At the r2SCAN meta-GGA level, the 11 O atoms (those within 4 Å of the defect) at an O vacancy (charge +2; the missing O was bonded to 1 In, 1 Ga and 1 Zn; nearest metals Ga at 2.0 Å, Zn at 2.1 Å, In at 2.3 Å, Ga at 2.6 Å and Ga at 3.3 Å) in underdense amorphous InGaZnO₄ of density 5.53 g/cm³ (remark: not checked against measurements; a learned potential made the glass; includes a lasting rearrangement of the glass; without the cell's charged background, about 0.2 eV higher per unit of positive charge) shows a mean initial-state O 1s core-level shift (CLS) in binding energy vs. the same atoms without the defect of 0.17 eV. According to r2SCAN meta-GGA, the 12 O atoms (those within 4 Å of the defect) at interstitial H (charge -1; as H on metal; nearest metals In at 1.8 Å, Ga at 2.2 Å, Ga at 2.7 Å, Zn at 3.1 Å and In at 3.1 Å) in a-In–Ga–Zn–O with cation ratio In:Ga:Zn = 1:2:1 (remark: not checked against measurements; a learned potential made the glass; usually not the lowest form at this charge; without the cell's charged background, about 0.2 eV higher per unit of positive charge) has a mean initial-state O 1s core-level shift (CLS) in binding energy vs. the same atoms without the defect of -0.14 eV. According to r2SCAN meta-GGA, the 96 O atoms in a-In–Ga–Zn–O with cation ratio In:Ga:Zn = 3:1:2 (quenched structure 3, no defects) (remark: not checked against measurements; a learned potential made the glass) has a mean O 1s core-level binding-energy shift in the initial-state approximation for the 3 sites coordinated by 1 Ga and 3 Zn, referenced to the mean of all O sites of 0.00 eV, a mean O 1s core-level binding-energy shift in the initial-state approximation for the 10 sites coordinated by 2 In and 1 Ga, referenced to the mean of all O sites of -0.01 eV, an initial-state ⟨ΔEB⟩ for O 1s (4 sites coordinated by 2 In, 1 Ga and 1 Zn, relative to ⟨EB⟩ of all O sites) of 0.20 eV, a mean O 1s core-level binding-energy shift in the initial-state approximation for the 7 sites coordinated by 2 In and 1 Zn, referenced to the mean of all O sites of -0.22 eV, a mean O 1s core-level binding-energy shift in the initial-state approximation for the 8 sites coordinated by 2 In and 2 Zn, referenced to the mean of all O sites of -0.02 eV and an average initial-state O 1s binding energy shift of the 6 atoms coordinated by 3 In, relative to the average over all O atoms of -0.26 eV. At the r2SCAN meta-GGA level, the 11 O atoms (those within 4 Å of the defect) at an O vacancy holding one H (charge +1; as H on metal; the missing O was bonded to 2 In, 1 Ga and 1 Zn; nearest metals Ga at 2.0 Å, Zn at 2.2 Å, In at 2.4 Å, In at 2.6 Å and In at 2.8 Å) in a-In–Ga–Zn–O with cation ratio In:Ga:Zn = 4:1:1 (remark: not checked against measurements; a learned potential made the glass; without the cell's charged background, about 0.2 eV higher per unit of positive charge) shows a mean initial-state O 1s core-level shift (CLS) in binding energy vs. the same atoms without the defect of 0.18 eV. At the r2SCAN meta-GGA level, the 12 O atoms (those within 4 Å of the defect) at an O vacancy holding one H (charge +1; as H on metal; the missing O was bonded to 3 In and 1 Ga; nearest metals Ga at 1.8 Å, In at 2.3 Å, In at 2.4 Å, In at 2.8 Å and In at 3.7 Å) in amorphous ternary oxide containing indium and gallium in a mole ratio of 3 to 1 (remark: not checked against measurements; a learned potential made the glass; without the cell's charged background, about 0.2 eV higher per unit of positive charge) shows a mean initial-state O 1s core-level shift (CLS) in binding energy vs. the same atoms without the defect of 0.07 eV. According to r2SCAN meta-GGA, the 13 non-hydroxyl O atoms (those within 4 Å of the defect) at interstitial H (charge -1; as a hydroxyl; nearest metals Ga at 2.6 Å, Ga at 2.6 Å, Ga at 2.8 Å, Ga at 2.9 Å and Ga at 3.1 Å) in amorphous Ga₂O₃ (remark: not checked against measurements; a learned potential made the glass; metals trap two of the electrons, and in HSE06 such forms are almost never as stable as charge +1; includes a lasting rearrangement of the glass; without the cell's charged background, about 0.2 eV higher per unit of positive charge) has a mean initial-state O 1s core-level shift (CLS) in binding energy vs. the same atoms without the defect of 0.04 eV. According to PBEsol on r2SCAN geometries, the model's 3 O atoms bonded to two Al in the amorphous Al2O3 in a stack of amorphous Al₂O₃ sandwiched between TaN(001) electrodes with 4.8 additional O atoms/nm² (remark: atoms' shifts narrowly missed their lab check; one small model of the interface; the stack has a lower, rebuilt form; the shift's zero is unsure by a few tenths of an eV) has an average initial-state O 1s core-level shift relative to the mean line in amorphous Al₂O₃ 3 to 5.5 Å from the metal of -1.22 eV, a lowest O 1s binding energy shift without final-state screening, with zero at the mean line in amorphous Al₂O₃ at a distance of 3 to 5.5 Å from the metal of -1.36 eV and a maximum initial-state O 1s core-level shift relative to the mean line in amorphous Al₂O₃ 3 to 5.5 Å from the metal of -1.04 eV. According to r2SCAN meta-GGA, the 12 non-hydroxyl O atoms (those within 4 Å of the defect) at interstitial H (charge -1; as a hydroxyl; nearest metals Zn at 2.6 Å, In at 2.6 Å, In at 2.7 Å, Ga at 2.8 Å and Ga at 3.1 Å) in amorphous In-Ga-Zn oxide (In:Ga:Zn = 4:2:3) (remark: not checked against measurements; a learned potential made the glass; it may ionize in a larger cell; metals trap two of the electrons, and in HSE06 such forms are almost never as stable as charge +1; without the cell's charged background, about 0.2 eV higher per unit of positive charge) has a mean initial-state O 1s core-level shift (CLS) in binding energy vs. the same atoms without the defect of -0.01 eV. According to r2SCAN meta-GGA, the 18 non-hydroxyl O atoms (those within 4 Å of the defect) at an O vacancy holding two H (charge +2; as one H on metal and a hydroxyl; the missing O was bonded to 1 Ga and 2 Zn; nearest metals Ga at 1.8 Å, Zn at 1.9 Å, Zn at 2.9 Å, Ga at 3.3 Å and Zn at 3.4 Å) in a-In–Ga–Zn–O with cation ratio In:Ga:Zn = 1:1:4 (remark: not checked against measurements; a learned potential made the glass; without the cell's charged background, about 0.2 eV higher per unit of positive charge) has a mean initial-state O 1s core-level shift (CLS) in binding energy vs. the same atoms without the defect of 0.15 eV. According to r2SCAN meta-GGA, the 12 O atoms (those within 4 Å of the defect) at an O vacancy (charge +2; the missing O was bonded to 3 In and 1 Ga; nearest metals Ga at 2.1 Å, In at 2.2 Å, In at 2.6 Å, In at 2.6 Å and Ga at 3.3 Å) in amorphous In-Ga oxide (In:Ga = 2:1) (remark: not checked against measurements; a learned potential made the glass; without the cell's charged background, about 0.2 eV higher per unit of positive charge) has a mean initial-state O 1s core-level shift (CLS) in binding energy vs. the same atoms without the defect of 0.30 eV. According to r2SCAN meta-GGA, the 102 O atoms in a-In–Ga–Zn–O with cation ratio In:Ga:Zn = 2:3:1 (quenched structure 2, no defects) (remark: not checked against measurements; a learned potential made the glass) has a mean O 1s core-level binding-energy shift in the initial-state approximation for the 9 sites coordinated by 2 Ga and 1 Zn, referenced to the mean of all O sites of -0.16 eV, an average initial-state O 1s binding energy shift of the 9 atoms coordinated by 3 Ga, relative to the average over all O atoms of -0.12 eV, a mean O 1s core-level binding-energy shift in the initial-state approximation for the 9 sites coordinated by 2 In and 1 Ga, referenced to the mean of all O sites of -0.21 eV, a mean O 1s core-level binding-energy shift in the initial-state approximation for the 5 sites coordinated by 2 In and 2 Ga, referenced to the mean of all O sites of 0.21 eV, an initial-state ⟨ΔEB⟩ for O 1s (9 sites coordinated by 2 In, 1 Ga and 1 Zn, relative to ⟨EB⟩ of all O sites) of 0.19 eV and an average initial-state O 1s binding energy shift of the 3 atoms coordinated by 3 In, relative to the average over all O atoms of -0.06 eV. According to PBEsol on HSE06 geometries, the model's 3 O atoms bonded to one Hf and one Si in the amorphous SiO2 on the channel's upper face in a stack of Hf₀.₅Zr₀.₅O₂ on Si(001) with an interfacial SiO₂ layer (remark: atoms' shifts narrowly missed their lab check; one small model of the interface) has an initial-state ⟨ΔBE⟩ of O 1s vs. the interior average of the amorphous SiO₂ on top of the channel of -0.44 eV, a lowest oxygen 1s binding-energy shift without final-state effects, measured from the mean line position inside the amorphous SiO₂ on the channel's upper surface of -0.72 eV and a highest O 1s binding energy shift neglecting final-state effects, measured from the average line inside the amorphous SiO₂ atop the channel of -0.18 eV. At the r2SCAN meta-GGA level, the 11 O atoms (those within 4 Å of the defect) at interstitial H (charge -1; as H on metal; nearest metals Zn at 1.6 Å, Zn at 1.7 Å, Zn at 2.7 Å, Zn at 3.0 Å and Zn at 3.0 Å) in a-In–Ga–Zn–O with cation ratio In:Ga:Zn = 1:3:6 (remark: not checked against measurements; a learned potential made the glass; usually not the lowest form at this charge; without the cell's charged background, about 0.2 eV higher per unit of positive charge) shows a mean initial-state O 1s core-level shift (CLS) in binding energy vs. the same atoms without the defect of -0.19 eV. At the r2SCAN meta-GGA level, the 13 O atoms (those within 4 Å of the defect) at interstitial H (charge -1; as H on metal; nearest metals In at 1.8 Å, Ga at 2.6 Å, Zn at 2.7 Å, Zn at 2.7 Å and In at 2.7 Å) in a-In–Ga–Zn–O with cation ratio In:Ga:Zn = 2:1:1 (remark: not checked against measurements; a learned potential made the glass; usually not the lowest form at this charge; includes a lasting rearrangement of the glass; without the cell's charged background, about 0.2 eV higher per unit of positive charge) shows a mean initial-state O 1s core-level shift (CLS) in binding energy vs. the same atoms without the defect of -0.18 eV. According to r2SCAN meta-GGA, the 16 O atoms (those within 4 Å of the defect) at an O vacancy holding one H (charge -1; as H on metal; the missing O was bonded to 1 In and 2 Zn; nearest metals Zn at 1.6 Å, Zn at 1.9 Å, In at 2.0 Å, Zn at 3.0 Å and Zn at 3.1 Å) in amorphous In-Ga-Zn oxide (In:Ga:Zn = 1:1:2) (remark: not checked against measurements; a learned potential made the glass; it may ionize in a larger cell; metals trap two of the electrons, and in HSE06 such forms are almost never as stable as charge +1; without the cell's charged background, about 0.2 eV higher per unit of positive charge) has a mean initial-state O 1s core-level shift (CLS) in binding energy vs. the same atoms without the defect of -0.11 eV. At the r2SCAN meta-GGA level, the 12 non-hydroxyl O atoms (those within 4 Å of the defect) at interstitial H (charge -1; as a hydroxyl; nearest metals Zn at 2.4 Å, Zn at 2.5 Å, Ga at 2.5 Å, Zn at 2.8 Å and In at 3.1 Å) in a-In–Ga–Zn–O with cation ratio In:Ga:Zn = 1:3:2 (remark: not checked against measurements; a learned potential made the glass; metals trap two of the electrons, and in HSE06 such forms are almost never as stable as charge +1; includes a lasting rearrangement of the glass; without the cell's charged background, about 0.2 eV higher per unit of positive charge) shows a mean initial-state O 1s core-level shift (CLS) in binding energy vs. the same atoms without the defect of -0.12 eV. At the PBEsol on HSE06 geometries level, the model's 6 O atoms bonded to three Hf in the amorphous HfSiO4 in a stack of HfSiO₄/Si(001) (remark: atoms' shifts narrowly missed their lab check; one small model of the interface) shows a mean initial-state ΔBE(O 1s) relative to the a-HfSiO₄ interior average of -0.04 eV, a lowest initial-state contribution to the oxygen 1s chemical shift from the mean peak position inside the amorphous HfSiO₄ of -0.34 eV and a maximum initial-state O 1s XPS chemical shift, measured from the mean peak position inside the amorphous HfSiO₄ of 0.55 eV. At the PBEsol on HSE06 geometries level, the model's 10 O atoms bonded to four Zn in the amorphous InGaZn4O7 in a stack of amorphous Al2O3 on amorphous InGaZn4O7 (remark: atoms' shifts narrowly missed their lab check; one small model of the interface) shows a mean initial-state ΔBE(O 1s) relative to the a-InGaZn₄O₇ interior average of 0.06 eV, a lowest initial-state contribution to the oxygen 1s chemical shift from the mean peak position inside the amorphous InGaZn₄O₇ of -0.66 eV and a maximum initial-state O 1s XPS chemical shift, measured from the mean peak position inside the amorphous InGaZn₄O₇ of 0.86 eV. At the PBEsol on HSE06 geometries level, the model's 4 O atoms bonded to two In and two Zn in the amorphous InGaZnO4 in a stack of all-amorphous SiO₂-on-InGaZnO₄ stack (remark: atoms' shifts narrowly missed their lab check; one small model of the interface) shows a mean initial-state ΔBE(O 1s) relative to the a-InGaZnO₄ interior average of -0.07 eV, a lowest initial-state contribution to the oxygen 1s chemical shift from the mean peak position inside the amorphous InGaZnO₄ of -0.42 eV and a maximum initial-state O 1s XPS chemical shift, measured from the mean peak position inside the amorphous InGaZnO₄ of 0.44 eV. According to PBEsol on r2SCAN geometries, the model's 5 O atoms bonded to two Hf and one Ti in the monoclinic HfO2(001) in a stack of TiN(111)–monoclinic HfO₂(001)–TiN(111) sandwich structure (remark: atoms' shifts narrowly missed their lab check; one small model of the interface; the shift's zero is unsure by a few tenths of an eV) has a mean initial-state O 1s binding energy relative to its average 3 to 5.5 Å from the metal electrode in (001)-oriented monoclinic HfO₂ of -0.29 eV, a lowest oxygen 1s binding-energy shift excluding final-state screening, referred to the average photoemission line in monoclinic-phase HfO₂(001) between 3 and 5.5 Å from the metal of -0.49 eV and a highest O 1s binding-energy shift in the initial-state approximation, referenced to the average 3–5.5 Å from the metal in monoclinic HfO₂(001) of -0.15 eV. According to r2SCAN meta-GGA, the 14 O atoms (those within 4 Å of the defect) at an O vacancy holding one H (charge +1; as H on metal; the missing O was bonded to 3 In and 1 Zn; nearest metals Zn at 2.0 Å, In at 2.1 Å, In at 2.2 Å, In at 2.7 Å and Zn at 2.8 Å) in amorphous ternary oxide containing indium and zinc in a mole ratio of 1 to 3 (remark: not checked against measurements; a learned potential made the glass; without the cell's charged background, about 0.2 eV higher per unit of positive charge) has a mean initial-state O 1s core-level shift (CLS) in binding energy vs. the same atoms without the defect of 0.03 eV. According to PBEsol on HSE06 geometries, the model's 3 O atoms bonded to four Al in the amorphous Al2O3 in a stack of amorphous Al₂O₃ on the (2̄01) surface of β-Ga₂O₃ (remark: atoms' shifts narrowly missed their lab check; one small model of the interface; the glass has partly ordered; includes this model's interface dipole) has a mean initial-state O 1s binding-energy shift (relative to the mean line inside the β-Ga2O3) of -0.85 eV, a lowest initial-state O 1s binding-energy shift (relative to the mean line inside the β-Ga2O3) of -1.25 eV and a highest initial-state O 1s binding-energy shift (relative to the mean line inside the β-Ga2O3) of -0.56 eV. According to r2SCAN meta-GGA, the 11 O atoms (those within 4 Å of the defect) at interstitial H (charge -1; as H on metal; nearest metals Ga at 1.7 Å, In at 2.0 Å, In at 2.7 Å, Ga at 3.0 Å and In at 3.6 Å) in amorphous ternary oxide containing indium and gallium in a mole ratio of 1 to 1 (remark: not checked against measurements; a learned potential made the glass; usually not the lowest form at this charge; without the cell's charged background, about 0.2 eV higher per unit of positive charge) has a mean initial-state O 1s core-level shift (CLS) in binding energy vs. the same atoms without the defect of -0.12 eV. At the PBEsol on r2SCAN geometries level, the model's 74 O atoms bonded to two Si in the amorphous SiO2 in a stack of amorphous SiO₂ sandwiched between TiN(001) electrodes with 1.7 additional O atoms/nm² (remark: atoms' shifts narrowly missed their lab check; one small model of the interface; the shift's zero is unsure by a few tenths of an eV) shows an average initial-state O 1s core-level shift relative to the mean line in amorphous SiO₂ 3 to 5.5 Å from the metal of 0.01 eV, a lowest O 1s binding energy shift without final-state screening, with zero at the mean line in amorphous SiO₂ at a distance of 3 to 5.5 Å from the metal of -0.50 eV and a maximum initial-state O 1s core-level shift relative to the mean line in amorphous SiO₂ 3 to 5.5 Å from the metal of 0.38 eV. At the r2SCAN meta-GGA level, the 11 O atoms (those within 4 Å of the defect) at interstitial H (charge -1; as H on metal; nearest metals Zn at 1.6 Å, Zn at 1.7 Å, Zn at 2.4 Å, Zn at 2.8 Å and Ga at 3.5 Å) in amorphous ternary oxide containing gallium and zinc in a mole ratio of 2 to 1 (remark: not checked against measurements; a learned potential made the glass; usually not the lowest form at this charge; includes a lasting rearrangement of the glass; without the cell's charged background, about 0.2 eV higher per unit of positive charge) shows a mean initial-state O 1s core-level shift (CLS) in binding energy vs. the same atoms without the defect of -0.03 eV. At the r2SCAN meta-GGA level, the 12 O atoms (those within 4 Å of the defect) at an O vacancy holding one H (charge +1; as H on metal; the missing O was bonded to 2 In, 1 Ga and 1 Zn; nearest metals In at 2.1 Å, Zn at 2.2 Å, In at 2.2 Å, Ga at 2.4 Å and In at 3.6 Å) in a-In–Ga–Zn–O with cation ratio In:Ga:Zn = 10:1:1 (remark: not checked against measurements; a learned potential made the glass; without the cell's charged background, about 0.2 eV higher per unit of positive charge) shows a mean initial-state O 1s core-level shift (CLS) in binding energy vs. the same atoms without the defect of 0.18 eV. According to r2SCAN meta-GGA, the 14 non-hydroxyl O atoms (those within 4 Å of the defect) at interstitial H (charge +1; as a hydroxyl; nearest metals Ga at 2.4 Å, In at 2.4 Å, In at 2.7 Å, Zn at 2.8 Å and Zn at 3.0 Å) in amorphous In-Ga-Zn oxide (In:Ga:Zn = 2:1:2) (remark: not checked against measurements; a learned potential made the glass; without the cell's charged background, about 0.2 eV higher per unit of positive charge) has a mean initial-state O 1s core-level shift (CLS) in binding energy vs. the same atoms without the defect of 0.14 eV. According to r2SCAN meta-GGA, the 12 non-hydroxyl O atoms (those within 4 Å of the defect) at interstitial H (charge -1; as a hydroxyl; nearest metals Zn at 2.4 Å, Ga at 2.5 Å, In at 2.6 Å, In at 2.7 Å and In at 2.8 Å) in amorphous In-Ga-Zn oxide (In:Ga:Zn = 5:1:3) (remark: not checked against measurements; a learned potential made the glass; metals trap two of the electrons, and in HSE06 such forms are almost never as stable as charge +1; without the cell's charged background, about 0.2 eV higher per unit of positive charge) has a mean initial-state O 1s core-level shift (CLS) in binding energy vs. the same atoms without the defect of -0.09 eV. According to PBEsol on HSE06 geometries, the model's 9 O atoms bonded to two In and one Zn in the amorphous In3GaZn2O8 in a stack of amorphous Al2O3 on amorphous In3GaZn2O8 (remark: atoms' shifts narrowly missed their lab check; one small model of the interface) has a mean initial-state ΔBE(O 1s) relative to the a-In₃GaZn₂O₈ interior average of -0.45 eV, a lowest initial-state contribution to the oxygen 1s chemical shift from the mean peak position inside the amorphous In₃GaZn₂O₈ of -1.11 eV and a maximum initial-state O 1s XPS chemical shift, measured from the mean peak position inside the amorphous In₃GaZn₂O₈ of -0.09 eV.